First-principles data

We ran r²SCAN+rVV10 on Li2MgAs2 (P31m) and found that its gravimetric O2 uptake in the first step is 8.5 %.

We ran r²SCAN+rVV10 on MgSn2Sb2 (Cmc21) and found that its gravimetric O2 uptake in the first step is 3.2 %.

When BaWS4 (I4_1/a) is calculated with r²SCAN+rVV10, the gravimetric O2 uptake in the first step is 2.8 %.

When MgCd2As2 (P-3m1) is calculated with r²SCAN+rVV10, the gravimetric O2 uptake in the first step is 4.0 %.

We ran DFT (r2SCAN) on SbAsS3 (P-1) and found that its gravimetric O2 uptake in the first step is 16.4 %.

We ran r²SCAN+rVV10 on LiCuIn2Te4 (I-4) and found that its gravimetric O2 uptake in the first step is 3.9 %.

We ran r²SCAN+rVV10 on WMoS4 (Pmm2) and found that its gravimetric O2 uptake in the first step is 11.8 %.

When HgAs2S4 (P2_1/c) is calculated with DFT (r2SCAN), the gravimetric O2 uptake in the first step is 10.0 %.

When MoSeS (P-3m1) is calculated with r²SCAN+rVV10, the gravimetric O2 uptake in the first step is 7.7 %.